V7Rh (Im-3m), neutral vanadium monovacancy (next to 2 Rh and 6 V), 32-atom cell by r²SCAN+SOC -> density of states within about 0.4 eV of the Fermi level 1.190 states/eV per atom
Nb3Mo3PtAl (R3), Pb at the Al position, 1 in 4 by rev-vdW-DF2 -> density of states within about 0.4 eV of the Fermi level 1.024 states/eV per atom
Sn3Ge7Si2 (Cm), Al at the Ge position (site 3 of 7), 1 in 21 by optB88-vdW -> density of states within about 0.4 eV of the Fermi level 0.127 states/eV per atom
RhNiAuIn (F-43m), neutral Au monovacancy, 32-atom cell by GGA-PBEsol -> density of states within about 0.4 eV of the Fermi level 0.794 states/eV per atom
Mg5Au6Ga (C2/m) by r²SCAN+rVV10 (remark: doubtful) -> density of states within about 0.4 eV of the Fermi level 0.312 states/eV per atom
Ag2Cu3NiSn2 (Pm), neutral Ag monovacancy (next to 2 Ag, 4 Cu, 2 Ni and 4 Sn), 32-atom cell by r²SCAN -> density of states within about 0.4 eV of the Fermi level 0.377 states/eV per atom
Mg3Sc2Co2 (P2/m) by r²SCAN -> density of states within about 0.4 eV of the Fermi level 0.693 states/eV per atom
TiNbNi2Si4 (P4mm), neutral Ni vacancy, 32-atom cell by HSE06 -> density of states within about 0.4 eV of the Fermi level 0.334 states/eV per atom, spin polarisation near the Fermi level 1.42 %, net spin moment of the cell 4.902 μB, largest spin moment on one atom 0.679 μB
ScZn2Ga (P4/mmm) by GGA-PBEsol -> density of states within about 0.4 eV of the Fermi level 0.546 states/eV per atom, shear modulus (Hill average) 50.69 GPa, Young's modulus (Hill average) 127.8 GPa, elastic constant C11 132.9 GPa, elastic constant C12 79.27 GPa, elastic constant C13 60.27 GPa
Ru2NiCuAl2 (P4mm), neutral Ni monovacancy, 24-atom cell by BEEF-vdW -> density of states within about 0.4 eV of the Fermi level 0.908 states/eV per atom
GeSi5C5Sn (Pm) by HSE06 -> density of states within about 0.4 eV of the Fermi level 0.059 states/eV per atom
In4Ga2N5As (P1), Pb at the Ga position (4-fold site), 1 in 4 by HSEsol -> density of states within about 0.4 eV of the Fermi level 0.036 states/eV per atom